Simulation summary

tetragonal La₂ScPd₂ [P4/mbm] by r2SCAN => formation enthalpy -0.66 eV/atom
orthorhombic LaIrGe [Pnma] by r2SCAN => formation enthalpy -0.89 eV/atom
monoclinic MgMnP₂O₇ [P2₁/c] by r2SCAN+U => formation enthalpy -2.66 eV/atom
monoclinic Rb₂KBiBr₆ [P2₁/c] by r2SCAN+rVV10 => formation enthalpy -1.55 eV/atom
SrTiF6·2H2O [P21/c] by r2SCAN => formation enthalpy -2.71 eV/atom
Ca2MnGaSe5 [Cmc21] by r2SCAN => formation enthalpy -1.38 eV/atom
KHgCrCl6 [P-31c] by r2SCAN+U+rVV10 => formation enthalpy -1.37 eV/atom
monoclinic La₂HCl₃ [C2/m] by r2SCAN+rVV10 => formation enthalpy -2.08 eV/atom
orthorhombic CsCuBrF₂ [Cmcm] by r2SCAN => formation enthalpy -1.89 eV/atom
triclinic C₇H₉AgF₄O₄S₂ [P1̄] by r2SCAN+rVV10 => formation enthalpy -0.70 eV/atom
tetragonal Cs₅Au₃F [I4/mcm] by r2SCAN => formation enthalpy -0.86 eV/atom
α-Li₂Te₂O₅ by r2SCAN+rVV10 => formation enthalpy -1.58 eV/atom
triclinic LiBaHg₂F₈ [P1̄] by r2SCAN => formation enthalpy -2.33 eV/atom
orthorhombic Ra₄AsI₅ [Immm] by r2SCAN+rVV10 => formation enthalpy -1.82 eV/atom
LaPdCuSi2 [I-4m2] by r2SCAN => formation enthalpy -0.79 eV/atom
tetragonal CaTeO₄ [I4₁/a] by r2SCAN => formation enthalpy -1.91 eV/atom
monoclinic Ni₂Cu₂Ga [C2/m] by r2SCAN => formation enthalpy -0.13 eV/atom
LiAgBr2 [P-4m2] by r2SCAN+rVV10 => formation enthalpy -1.04 eV/atom
tetragonal Hf₂NiZnN [P4/nmm] by r2SCAN => formation enthalpy -0.94 eV/atom
Cr3Mn2N [P41] by r2SCAN => formation enthalpy -0.15 eV/atom
orthorhombic LaIBr₂ [Cmcm] by r2SCAN+rVV10 => formation enthalpy -2.11 eV/atom
monoclinic ZnGe(PO₄)₂ [C2/m] by r2SCAN => formation enthalpy -2.12 eV/atom
LaIrAl4 [Pmma] by r2SCAN => formation enthalpy -0.75 eV/atom
tetragonal ScFePt₆ [P4/mmm] by r2SCAN => formation enthalpy -0.70 eV/atom